Computed values

[r²SCAN] carbon [No. 227], coherent (111) twin boundary, at a hole carrier density n_h of 2×10^20 cm^-3 (remark: not checked against measurements): fault energy = 122 mJ/m²